Task: estimate the r2SCAN result for Ga$_{7}$Al$_{5}$ (No. 12).
Answer: maximum ρλ over the transport axes 7.05 ×10⁻¹⁶ Ω m²